interstitial F at the Σ3 (112)[1-10] symmetric tilt grain boundary in fluorite CoSi2, areal solute density 0.96 atoms/nm² by PBEsol (remark: not checked against measurements) -> minimum E_seg with respect to an equivalent bulk CoSi2 site (negative if bound) -2.67 eV
O_i defect in amorphous In-Ga-Zn oxide, cation ratio In:Ga:Zn = 2:1:3, at a site where it rests at charge 0 as a peroxide ion, with O bonded to Zn at 2.14 Å, In at 2.27 Å, In at 2.34 Å, and O bonded to Zn at 2.06 Å, Zn at 2.07 Å, Ga at 2.23 Å, Fermi level at the conduction band minimum, against ½O2 by r²SCAN (remark: a learned potential made the glass; not checked against measurements, and a related check on crystals missed; one site in one model) -> energy required to form the defect in charge state 0 -0.11 eV
monoclinic ordered In0.125Al0.875N (Cm), silicon-for-nitrogen substitution, ordered compound, not a random alloy, Wyckoff site 2a, 4 × Al at d_avg = 1.94 Å by HSE06 -> nearest-neighbor Si-N distance (charge state +5) 1.86 Å, off-center displacement of Si (charge state +5) 1.61 Å, nearest-neighbor Si-Al distance (charge state +1) 2.32 Å, off-center displacement of Si (charge state +1) 0.17 Å, nearest-neighbor Si-Al distance (charge state 0) 2.30 Å, off-center displacement of Si (charge state 0) 0.15 Å
hexagonal BaZnGe (P6_3/mmc), cell and coordinates from the r²SCAN meta-GGA by HSE06 -> (ρ₀λ)_a, constant mean free path 79.8 ×10⁻¹⁶ Ω m², c-axis ρ₀λ figure of merit in the constant-mean-free-path approximation 181 ×10⁻¹⁶ Ω m², resistivity-mean free path product ρλ in the constant-λ approximation (from the orientationally averaged conductivity) 98.2 ×10⁻¹⁶ Ω m²
initially bare rutile TiO2(110), after replacing 3.5 O per nm² by 2 F each, removal of one surface atom as TiF4(g), 1.15 nm² cell by HSE06//r²SCAN+rVV10 (remark: not checked against measurements; an upper bound; sensitive to the slab's thickness) -> minimum removal energy over the sites sampled, any ligands coming from the surface 2.92 eV
gas-phase dissociation CuCp(CO) → CuCp + CO by r²SCAN-D4//ωB97X-D3(BJ) (remark: not checked against measurements) -> BDE(0 K) 2.62 eV
amorphous InGaZnO4, Ga atom (neighbours O at 1.91, 1.93, 2.05, 2.07 and 2.13 Å; H at 1.62 Å; nearest metal In at 2.97 Å; 1.62 Å from the defect) at an O vacancy holding one H (charge -1; as H on metal; the missing O was bonded to 3 In and 1 Ga; nearest metals In at 1.6 Å, In at 1.8 Å, In at 2.2 Å, Zn at 3.5 Å and Ga at 3.6 Å) by r²SCAN ΔSCF (remark: not checked against measurements; a learned potential made the glass; metals trap two of the electrons, and in HSE06 such forms are almost never as stable as charge +1; without the cell's charged background, about 0.2 eV higher per unit of positive charge) -> ΔEB(Ga 2p) with respect to the pristine-film Ga average -0.41 eV
cubic ruthenium aluminide (RuAl) (Pm-3m), Ar bound to the Al vacancy, Ar coordinated by 7 Al and 7 Ru, one Ru displaced from its lattice site onto the Al sublattice by RPBE on rescaled r²SCAN geometries (remark: not checked against measurements; the small cell strains the interstitial, raising its energy; the lone vacancy reconstructs, with one Ru atom moved from its own site to a site of Al) -> Eb of interstitial Ar to the vacancy (no ZPE, Eb > 0 for attraction) 5.57 eV, vacancy trap binding energy for the argon interstitial (attraction positive, r2SCAN ZPVE included) 5.59 eV
bare Ru(0001), N atom (in C6H18N3Si; bonded to 2 C and Si, and to Ru of the surface; one of 2 alike) of reacted SiH(NMe2)3 (split into C6H18N3Si (on Ru) and H (on Ru)), coverage 0.99 per nm² by r²SCAN+rVV10 (remark: other products may be lower) -> d(N–C) 1.47 Å, d(N–Si) 1.84 Å, r(N_ads–Ru_surf) 2.22 Å, vertical distance above the highest heavy atom of the adsorbate-free surface 2.3 Å
2H-aluminum nitride, phosphorus-for-nitrogen substitution, q = +1, spin 1/2, defects at 1×10²⁶ m⁻³, phonon-electron scattering omitted, mean over crystal directions by HSE06 (partly with r²SCAN force constants) + T-matrix and Boltzmann transport (remark: the same calculation in r2SCAN missed its lab check on dopants that give free carriers; the defect's scattering is probably a little low; leaves out scattering by the defect's spin or reorientation) -> lattice thermal conductivity κL at 200 K 183 W/m-K, lattice thermal conductivity κL at 400 K 99.2 W/m-K, lattice thermal conductivity κL at 600 K 72.0 W/m-K
cubic Li2AgIn (F-43m) by TASK (remark: not checked against measurements) -> G/A (ballistic) across (001) 0.771 ×10¹⁵ S/m², G/A (ballistic) across (110) 0.748 ×10¹⁵ S/m², G/A (ballistic) across (111) 0.770 ×10¹⁵ S/m², average Sharvin conductance per unit area over all plane orientations 0.762 ×10¹⁵ S/m²
copper adatom on the aluminum/copper-terminated (001) face of CuAl (C2/m), ideally cut from the bulk at the most stable terminating plane, unit-cell β of 125° by r²SCAN + transition-state theory with r²SCAN vibrations (remark: this method missed its lab check on pure metals' adatoms) -> log10 of the single-defect diffusivity in the [0-10] direction in cm² s⁻¹ at 300 °C -9.1, log10 of the mass-transfer surface diffusivity δs·Ds in cm^3/s along [0-10] at 100 °C, stoichiometric composition -32.5, log10 of the mass-transfer surface diffusivity δs·Ds in cm^3/s along [0-10] at 300 °C, stoichiometric composition -24.7, log10 of the mass-transfer surface diffusivity δs·Ds in cm^3/s along [0-10] at 400 °C, stoichiometric composition -22.5
atomic O adsorbed on bare monoclinic HfO2(-111), coverage 0.76 per nm² by r²SCAN+rVV10 (remark: not checked against measurements) -> adsorption energy E_ads (negative = exothermic) -2.71 eV, adsorption energy per half O2 molecule consumed, free O2 as reference 0.13 eV
cubic WAl12 (Im-3), cell and coordinates from the r²SCAN meta-GGA by PBEsol + Boltzmann transport with a constant mean free path (remark: the same calculation in r2SCAN missed its lab check) -> Hall carrier concentration nH at 295 K (from the magnitude of the mean RH) 1.18 ×10²² cm⁻³, carrier Hall mobility normalised to a mean free path of 1 nm at 295 K 2.37 cm²/Vs
amorphous Al2O3 surface with an OH density of 7.2 nm⁻², reaction O-H* + Ru(tmm)(CO)3 → O-Ru(CO)3(tmm·H)* (Ru(tmm)(CO)3 = tricarbonyl(trimethylenemethane)ruthenium) at a full inhibitor layer of acetic acid (bound by AcOH + OH* → C2H3O2* + H2O; 5.4 per nm²), cell footprint 1.11 nm², gas pressure set to 10 Pa by transition-state theory on rev-vdW-DF2//r²SCAN+rVV10 (remark: not checked against measurements; a surface atom is drawn up, over an unknown barrier; from a constrained structure, not a true saddle; one patch of a glass that a learned potential made; the final products' energy is unknown; the reference layer relaxed to a lower form; the slab has a lower form; with estimated vibrations) -> log10(net TOF / s⁻¹) at 150 °C, without competing reactions -43.6, log10(net TOF / s⁻¹) at 250 °C, without competing reactions -35.6, log10(net TOF / s⁻¹) at 350 °C, without competing reactions -30.2
cubic silicon (Si) (Fd-3m), primary Si recoil, single 35.7 eV recoil along [-1 -0.52 -0.09] in a 144-atom cell at 0 K, 4-fold Si coordination, launched 43° from the vector to a bonded neighbour, initial line of flight passing 1.2 Å from the Si atom 3.7 Å ahead by r²SCAN molecular dynamics -> distance between the recoiling atom and its original site 36.32 fs into the recoil 3.34 Å, distance between the recoiling atom and its original site 54.57 fs into the recoil 3.36 Å
Cl on O's site in amorphous In-Ga oxide (In:Ga = 2:1), at an O site originally bonded to Ga at 1.87 Å, Ga at 1.89 Å, In at 2.41 Å, In at 2.47 Å, Fermi level at the conduction band minimum, against ½Cl2 and ½O2 by r²SCAN (remark: a learned potential made the glass; not checked against measurements; one site in one model; in a larger cell the conduction band may take its electrons) -> energy required to form the defect in charge state -1 3.69 eV
the gas-phase reaction SnCl2(OH2) → SnCl2 + H2O by ωB97M-V//PBE0-D3(BJ) (remark: not checked against measurements) -> bond dissociation enthalpy (BDE) at 298 K 65.6 kJ mol⁻¹, Gibbs free energy change of the reaction at 298 K and 1 bar 26 kJ mol⁻¹, Gibbs free energy change of the reaction at 500 K and 1 bar -1 kJ mol⁻¹, Gibbs free energy change of the reaction at 700 K and 1 bar -27 kJ mol⁻¹
amorphous indium-gallium oxide (1:5 In:Ga), Ga atom (bonded to 4 O; to 5 O without the defect; 2.48 Å from the defect) at interstitial H (charge -1; as H on metal; nearest metals Ga at 1.5 Å, Ga at 2.5 Å, In at 2.5 Å, Ga at 3.0 Å and Ga at 3.2 Å) by HSE06 on r²SCAN geometries (remark: such values missed their lab check; a learned potential made the glass; usually not the lowest form at this charge; includes a lasting rearrangement of the glass) -> ⁷¹Ga quadrupole coupling constant (C_Q) 16.4 MHz
β-gallium oxide, nitrogen-vacancy pair (N_O–V_Ga), charge +3, spin 1/2, on the Ga site with 4 O at a mean 1.84 Å and the O site with 3 Ga at a mean 1.91 Å, about Cs symmetry, nucleus: O with 1 N at 1.32 Å, 1.32 Å from the atom with the most spin by HSE06 -> ¹⁷O principal hyperfine coupling constant (smallest in magnitude) -2.88 MHz, ¹⁷O principal hyperfine coupling constant (middle by magnitude) -6.86 MHz, ¹⁷O HFC principal value Aii (greatest in magnitude) -91.1 MHz, A_iso^core(¹⁷O) 20.8 MHz
Sn_Co defect 4.3 Å beneath the Co/Si-terminated (100) surface of CoSi by RPBE on rescaled rev-vdW-DF2 geometries (remark: the same calculation in rev-vdW-DF2 missed its lab check on pure metals; the clean slab may be magnetic) -> substitution energy (Sn taken from solid α-Sn, Co returned to ferromagnetic solid Co) 4.73 eV
substitutional fluorine impurity (F_O) in amorphous In-Ga-Zn-O of composition In:Ga:Zn = 1:3:2, EF at the conduction band edge, referenced to half the total energies of F2 and O2 by HSE06 (relaxed in HSE06) (remark: a learned potential made the glass; not checked against measurements) -> standard deviation of the formation energy over sites, charge state +1 0.46 eV
gaseous MoF3Cl3⁺, doublet, cation of: trichlorotrifluoromolybdenum by ωB97X-D3(BJ) -> minimum center–ligand bond length r(Mo–F) 1.785 Å, longest Mo–F distance from the central atom to a ligand 1.798 Å, minimum center–ligand bond length r(Mo–Cl) 2.152 Å, longest Mo–Cl distance from the central atom to a ligand 2.427 Å, min ∠Cl-Mo-Cl 64 °, widest angle at molybdenum between two Mo–Cl bonds 159 °
quartz (silica) (P3_221), carbon-potassium pair (C_Si–K_i), charge +1, atom: O with 1 C at 1.43 Å, 1 Si at 1.66 Å and 1 K at 2.39 Å, 1.4 Å from the defect by r²SCAN ΔSCF (remark: such values missed their lab check) -> ΔEB(O 1s) relative to the perfect crystal 1.27 eV, initial-state O 1s binding-energy shift with respect to the pristine crystal 1.55 eV, final-state contribution to the O 1s core-level shift relative to the perfect crystal -0.28 eV